Within DFT (r2SCAN), Ag₂PdF₈ [C2/m, #12] is found to have a mean Bader basin volume (Ag) of 15.2 Å³, a mean Bader basin volume (Pd) of 10.5 Å³ and a mean Bader basin volume (F) of 13.4 Å³. Within DFT (r2SCAN), NaGeSbO₅ [Pna2₁, #33] is found to have a mean Bader basin volume (Na) of 9.9 Å³, a mean Bader basin volume (Ge) of 7.7 Å³, a mean Bader basin volume (Sb) of 8.8 Å³ and a mean Bader basin volume (O) of 16.3 Å³. LaC [C2/m] was studied in DFT (r2SCAN), where its mean Bader basin volume (La) equals 24.3 Å³ and its mean Bader basin volume (C) equals 16.2 Å³. ThNp₂F₁₁ [Ibam, #72] was studied in r2SCAN+U, where its mean Bader basin volume (Th) equals 16.9 Å³, its mean Bader basin volume (Np) equals 17.6 Å³ and its mean Bader basin volume (F) equals 16.1 Å³. Within DFT (r2SCAN), YPd₃ [I4/mmm, #139] is found to have a mean Bader basin volume (Y) of 13.3 Å³ and a mean Bader basin volume (Pd) of 18.6 Å³. Within DFT (r2SCAN), ScZr₅N₄ [C2/m, #12] is found to have a mean Bader basin volume (Sc) of 9.0 Å³, a mean Bader basin volume (Zr) of 16.8 Å³ and a mean Bader basin volume (N) of 13.0 Å³. Sc₃Ir₅Si₂ [P4/mbm, #127] was studied in DFT (r2SCAN), where its mean Bader basin volume (Sc) equals 9.9 Å³, its mean Bader basin volume (Ir) equals 22.2 Å³ and its mean Bader basin volume (Si) equals 8.2 Å³. CaYCuAu [Amm2, #38] was studied in DFT (r2SCAN), where its mean Bader basin volume (Ca) equals 14.3 Å³, its mean Bader basin volume (Y) equals 18.5 Å³, its mean Bader basin volume (Cu) equals 26.8 Å³ and its mean Bader basin volume (Au) equals 34.0 Å³. Within DFT (r2SCAN), Sc₂Rh₃Zn [P3̄m1, #164] is found to have a mean Bader basin volume (Sc) of 9.6 Å³, a mean Bader basin volume (Rh) of 20.0 Å³ and a mean Bader basin volume (Zn) of 12.6 Å³. MgZr₃Fe₈ [R3m, #160] was studied in DFT (r2SCAN), where its mean Bader basin volume (Mg) equals 5.7 Å³, its mean Bader basin volume (Zr) equals 14.7 Å³ and its mean Bader basin volume (Fe) equals 15.7 Å³. Zn₂Ti₃O₈ [C2/m, #12] was studied in DFT (r2SCAN), where its mean Bader basin volume (Zn) equals 10.6 Å³, its mean Bader basin volume (Ti) equals 6.8 Å³ and its mean Bader basin volume (O) equals 12.8 Å³. AgGaO(SeO₄) [C2/c, #15] was studied in DFT (r2SCAN), where its mean Bader basin volume (Ag) equals 17.4 Å³, its mean Bader basin volume (Ga) equals 7.6 Å³, its mean Bader basin volume (Se) equals 8.0 Å³ and its mean Bader basin volume (O) equals 13.1 Å³. Fr₃Sb [P6₃/mmc, #194] was studied in r2SCAN+rVV10, where its mean Bader basin volume (Fr) equals 50.8 Å³ and its mean Bader basin volume (Sb) equals 70.2 Å³. C₆H₁₄Mn₂N₂O₁₀P₂ [P2₁/c, #14] was studied in r2SCAN+rVV10, where its mean Bader basin volume (N) equals 10.4 Å³, its mean Bader basin volume (H) equals 5.4 Å³, its mean Bader basin volume (Mn) equals 10.2 Å³, its mean Bader basin volume (C) equals 6.8 Å³, its mean Bader basin volume (P) equals 3.7 Å³ and its mean Bader basin volume (O) equals 15.9 Å³. Within r2SCAN+rVV10, KFeSeS [C2, #5] is found to have a mean Bader basin volume (K) of 21.7 Å³, a mean Bader basin volume (Fe) of 12.1 Å³, a mean Bader basin volume (Se) of 35.9 Å³ and a mean Bader basin volume (S) of 32.9 Å³. Hg₄As₂O₇ [Pnma, #62] was studied in DFT (r2SCAN), where its mean Bader basin volume (Hg) equals 25.3 Å³, its mean Bader basin volume (As) equals 8.1 Å³ and its mean Bader basin volume (O) equals 15.5 Å³. RbBaVSe₄ [P2₁/m, #11] was studied in r2SCAN+rVV10, where its mean Bader basin volume (Rb) equals 28.6 Å³, its mean Bader basin volume (Ba) equals 27.1 Å³, its mean Bader basin volume (V) equals 10.6 Å³ and its mean Bader basin volume (Se) equals 37.9 Å³. Within DFT (r2SCAN), MgZr₃Ir₄ [R3̄m, #166] is found to have a mean Bader basin volume (Mg) of 5.4 Å³, a mean Bader basin volume (Zr) of 12.2 Å³ and a mean Bader basin volume (Ir) of 24.2 Å³. Within DFT (r2SCAN), LuBi₂O₄Br [P4/mmm, #123] is found to have a mean Bader basin volume (Lu) of 11.7 Å³, a mean Bader basin volume (Bi) of 20.0 Å³, a mean Bader basin volume (O) of 13.1 Å³ and a mean Bader basin volume (Br) of 32.5 Å³. Within DFT (r2SCAN), La₂Pt₄AuSb₃ [P4̄m2, #115] is found to have a mean Bader basin volume (La) of 22.6 Å³, a mean Bader basin volume (Pt) of 23.6 Å³, a mean Bader basin volume (Au) of 21.5 Å³ and a mean Bader basin volume (Sb) of 21.2 Å³. Within DFT (r2SCAN), HfNbRh₆ [P6̄m2, #187] is found to have a mean Bader basin volume (Hf) of 11.6 Å³, a mean Bader basin volume (Nb) of 12.2 Å³ and a mean Bader basin volume (Rh) of 15.7 Å³. Within DFT (r2SCAN), MgIrSn [Pnma, #62] is found to have a mean Bader basin volume (Mg) of 6.8 Å³, a mean Bader basin volume (Ir) of 29.2 Å³ and a mean Bader basin volume (Sn) of 26.0 Å³. K3Y2USe6 [C2/m] was studied in r2SCAN+rVV10, where its mean Bader basin volume (K) equals 21.3 Å³, its mean Bader basin volume (Y) equals 15.5 Å³, its mean Bader basin volume (U) equals 22.6 Å³ and its mean Bader basin volume (Se) equals 38.9 Å³. Sr₂PtSb₂ [C2/m, #12] was studied in r2SCAN+rVV10, where its mean Bader basin volume (Sr) equals 20.2 Å³, its mean Bader basin volume (Pt) equals 31.2 Å³ and its mean Bader basin volume (Sb) equals 37.4 Å³. Within r2SCAN+rVV10, CaSb₂F₈ [C2/m, #12] is found to have a mean Bader basin volume (Ca) of 11.9 Å³, a mean Bader basin volume (Sb) of 18.0 Å³ and a mean Bader basin volume (F) of 15.2 Å³. Ba₅Bi₃Cl [I4/mcm, #140] was studied in r2SCAN+rVV10, where its mean Bader basin volume (Ba) equals 32.4 Å³, its mean Bader basin volume (Bi) equals 62.4 Å³ and its mean Bader basin volume (Cl) equals 32.6 Å³. CuCdPdO₄ [Imma, #74] was studied in r2SCAN+U, where its mean Bader basin volume (Cu) equals 9.8 Å³, its mean Bader basin volume (Cd) equals 16.5 Å³, its mean Bader basin volume (Pd) equals 11.0 Å³ and its mean Bader basin volume (O) equals 11.8 Å³. Within DFT (r2SCAN), Ag₆Zn₃F₁₄ [P3, #143] is found to have a mean Bader basin volume (Ag) of 16.6 Å³, a mean Bader basin volume (Zn) of 9.6 Å³ and a mean Bader basin volume (F) of 12.7 Å³. Zr₃PtAu₂Al₃ [P6̄2m, #189] was studied in DFT (r2SCAN), where its mean Bader basin volume (Zr) equals 14.4 Å³, its mean Bader basin volume (Pt) equals 33.7 Å³, its mean Bader basin volume (Au) equals 30.7 Å³ and its mean Bader basin volume (Al) equals 8.6 Å³. Within DFT (r2SCAN), Sc₄NiGa [C2/c, #15] is found to have a mean Bader basin volume (Sc) of 15.2 Å³, a mean Bader basin volume (Ni) of 25.9 Å³ and a mean Bader basin volume (Ga) of 36.7 Å³. Within r2SCAN+U, Mg₆VO₈ [Fm3̄m, #225] is found to have a mean Bader basin volume (Mg) of 4.5 Å³, a mean Bader basin volume (V) of 6.5 Å³ and a mean Bader basin volume (O) of 14.3 Å³. La₆PtTe₂ [P6̄2m, #189] was studied in r2SCAN+rVV10, where its mean Bader basin volume (La) equals 28.3 Å³, its mean Bader basin volume (Pt) equals 32.7 Å³ and its mean Bader basin volume (Te) equals 37.6 Å³.